First-principles data

* clean Mo(110) surface, Cl atom (in ClMoO; bonded to Mo, and to Mo of the surface) of reacted MoOCl4 (split into ClMoO (on Mo) and 3 × Cl (on Mo)), coverage 0.89 × 10¹⁴ cm⁻²: r2SCAN on r2SCAN+rVV10 geometries (remark: other products may be lower) Q_Bader of Cl (ground state) -0.62 e, Cl Bader charge (core-hole state, incl. hole charge) -0.07 e, Bader electron gain ΔN of the adsorbate in response to core ionization (overestimates the transferred charge) 0.72
* bare m-HfO₂(1̄11) surface, Si atom (in Cl3Si; bonded to 3 Cl, and to O of the surface) of reacted SiCl4 (split into Cl3Si (on Hf and O) and Cl (on Hf)), coverage 0.76 × 10¹⁴ cm⁻²: r2SCAN ΔSCF on r2SCAN+rVV10 geometries (remark: not checked against measurements; other products may be lower) ΔBE(Si 2p3/2) vs. gas-phase SiCl₄ (reference Si bonded to 4 Cl) -1.17 eV, initial-state part of BE(Si 2p3/2) − BE(2p3/2 of Si bonded to 4 Cl in SiCl₄ gas) -0.12 eV, electronic relaxation part of the silicon 2p3/2 XPS shift, referenced to Si attached to 4 Cl in SiCl₄ vapour -1.05 eV
* the gas-phase dissociation AlH2(NMe2) → AlH(NMe2) + H: CCSD(T)//ωB97X-D3(BJ) (remark: not checked against measurements) bond cleavage energy at 0 K 3.65 eV
* α-cristobalite SiO₂(101) with 4.9 Q3 silanols (single Si-OH) per nm², reaction O-Hf(NEtMe)3* + H2Se → O-Hf(NEtMe)2(SeH)* + HNEtMe (co-reactant's ligand exchange; following O-H* + Hf(NEtMe)4 → O-Hf(NEtMe)3* + HNEtMe; the grafted Hf is bonded to one O and one OH of the surface), 1.63 nm² slab cell: transition-state theory on r2SCAN+rVV10 (remark: this method missed its lab check on barriers; a lower path may exist) log10 r (r in s⁻¹ per free site), from the gas phase at 1 Torr and 100 °C 0.1, log10 r (r in s⁻¹ per free site), from the gas phase at 1 Torr and 200 °C 0.5, log10 r (r in s⁻¹ per free site), from the gas phase at 1 Torr and 300 °C 0.8, log10 r (r in s⁻¹ per free site), from the gas phase at 1 Torr and 400 °C 1.0, log10 of the rate coefficient in s⁻¹ for crossing the barrier out of the adsorbed state at 100 °C 5.1, log10 of the rate coefficient in s⁻¹ for crossing the barrier out of the adsorbed state at 200 °C 6.6